Calculated properties

Meep, on r²SCAN+U with the gap of HSE06 predicts that V3NbO8 [No. 71] has a WGP extinction ratio at 193 nm of 35.7 dB and a WGP transmission T (λ = 193 nm) of 27 %.
phonons alone in r²SCAN, at 300 K gives RbPt2Cd3 [Cmcm] an electronic mean free path ℓ at room temperature calculated with r²SCAN of 9.1 nm.
r2SCAN gives RbTlAl2O4 [R3] a magnetic moment per atom of 0.0 μB per atom.
PBE0 gives TlEr2W2O12As [No. 15] an atomic volume of 19 Å3/atom.
HSE06 predicts that B1 indium nitride has a ΔH_f of 0.3 eV per atom. Experimentally, InN (P63mc) has a formation enthalpy of -4.2 kcal/mol (298 K).
r2SCAN predicts that TiLiO2 [No. 115] has a shear modulus of elasticity of 94 GPa and a modulus of elasticity of 230 GPa.
r2SCAN predicts that Y2ZrN3 [C2/m] has a compression modulus of 200 GPa.
HSE06 predicts that WSn3O6 [No. 2] has a ΔH_f of -1.6 eV per atom.
PBEsol predicts that Hg3Ho [No. 194] has a ΔE(f → empty bands) in the Hubbard-I limit of 5.9 eV.
r2SCAN gives Mo4NbGe10 [No. 139] a magnetic moment per atom of 0.0 μB per atom.
r²SCAN+rVV10 gives Sn2Ga6GeSe9 [No. 157] a ΔH_f of -0.5 eV per atom.
r2SCAN predicts that In3SnO6 [Ia-3] has a reflectance difference between polarizations at 633 nm of 0 points, a ⟨ε_2^inter⟩ (λ = 800–2500 nm) of 1.9, an average C_abs/V of a small sphere in water (λ = 700–1350 nm) of 40.1 μm² per μm³ and an average C_abs/V of a small sphere in water (λ = 400–700 nm) of 2.8 μm² per μm³.
r2SCAN predicts that a (110)-oriented surface of wolframite-type scandium niobate has a γ_surf of 1.2 J/m^2.
r²SCAN+rVV10 gives CdErRbCl6 [No. 149] a mass density of 3.19 g/cm3 and an E_compound − E_competing phases of 57 meV/atom.
r2SCAN predicts that CuSbTe2 (copper antimony ditelluride) [No. 62] (temperature: 600, carriers: holes, doping: 19) has a second-best-axis μ_p at 600 K computed with AMSET of 11 cm²/(V s), a fraction of hole scattering due to polar phonons in the pure crystal at 600 K of 93 %, a Fröhlich scattering rate for holes in the pristine material at 600 K of 109.4 per ps, an AMSET-calculated mobility at 600 K for a hole concentration of 10¹⁹ cm⁻³ of 12 cm²/(V s), a σ (p = 10¹⁹ cm⁻³, 600 K, AMSET) of 31 S/cm and a doping-optimised p-type AMSET power factor along the most favourable axis at 600 K of 34.5 μW/(cm K²).
r²SCAN+rVV10 predicts that As2Se2S [No. 4] has a magnetic moment per atom of 0.0 μB per atom.
r²SCAN+rVV10 predicts that Ba11Cd6Sb12 [C2/m] has an atomic volume of 36 Å3/atom.
r2SCAN gives ThPb3K2F12 [No. 174] a compression modulus of 59 GPa.
r2SCAN predicts that a (01-18)-oriented surface of TaC (tantalum carbide) [No. 166] has a γ_surf of 2.9 J/m^2. Measurements on TaC (phase not stated) find a mean surface energy of 1.29 J/m² (1373 K).
Boltzmann equation in r²SCAN+U gives MnMg3O4 [No. 65] (temperature: 300) a mean relative phonon linewidth at room temperature (BTE, r2SCAN+U) of 1.37 % and a proportion of κ_lat due to intermode phonon tunnelling at room temperature (Boltzmann transport, r²SCAN+U) of 2.93 %.
r²SCAN+rVV10 gives ZnCd3Ge2Te4Se2 [No. 160] a ΔH_f of -0.4 eV per atom.
r2SCAN predicts that the (211) surface of Ti2Ru4BeSi [I41/amd] has a γ_surf of 2.6 J/m^2.
r²SCAN+rVV10 gives hexagonal silver oxide a second-highest principal plasma energy divided by the highest of 1, a solar-weighted absorptance of a planar surface of 49 %, a T_vis (daylight, 10 nm thick film) of 58 %, a plasmonic figure of merit −ε′/ε″ at 633 nm of 0.28, a power reflection coefficient at 633 nm of 42 % and a reflectance difference between polarizations at 633 nm of 7 points.
phonons alone in r²SCAN, at 300 K predicts that Au10CaK [No. 47] has an electronic mean free path ℓ at room temperature calculated with r²SCAN of 11.4 nm.
r2SCAN gives a (0001)-oriented surface of Al4HfC4 [No. 164] a γ_surf of 1.2 J/m^2.
MPB, on r²SCAN with the gap of HSE06 gives GaYN2 [No. 122] a minimum waveguide pitch (two guides, λ = 532 nm) of 565 nm.
r²SCANh gives ZnCuAgSiTe4 [No. 7] an atomic volume of 28 Å3/atom.
Boltzmann equation in r²SCAN+U, with Mg's mass set to 58.7 predicts that MgNiPt2O6 [R3] (temperature: 300, mass of: Mg, mass: 58.7) (remark: without scattering by spins) has an orientation-averaged phonon thermal conductivity at room temperature from the Boltzmann transport equation using r²SCAN+U and a modified mass for one element of 20.04 W/mK, a largest principal value of the r2SCAN+U BTE lattice thermal conductivity tensor at room temperature after mass substitution on one element of 23.19 W/mK, a minimum over directions of the lattice thermal conductivity κ_l at room temperature from r2SCAN+U Boltzmann transport with mass substitution on one element of 13.74 W/mK, a ratio of κ_ph in the most conductive direction to that in the least conductive at room temperature with one element assigned a different mass (BTE, r2SCAN with Hubbard U) of 1.69, a directionally averaged lattice thermal conductivity of the isotopically pure crystal at room temperature from the Boltzmann transport equation using r²SCAN+U, with an altered atomic mass for one element of 20.31 W/mK and a r²SCAN+U phonon BTE thermal conductivity in the a direction at room temperature with a modified mass for one atomic species of 23.19 W/mK.
r²SCAN+rVV10 predicts that In3BiTe2 [No. 164] has a magnetic moment per atom of 0.0 μB per atom.
r²SCANh gives Cs2Hf2Ge3Ta2O16 [No. 35] a magnetic moment per atom of 0.0 μB per atom.
Boltzmann equation in r²SCAN+rVV10 gives smithite (AgAsS2) [No. 15] (temperature: 300) a r2SCAN+vdW average phonon linewidth-to-frequency ratio at room temperature of 11.1 %.
r2SCAN gives MgZrN2 [R-3m] a shear modulus of elasticity of 134 GPa and a modulus of elasticity of 325 GPa.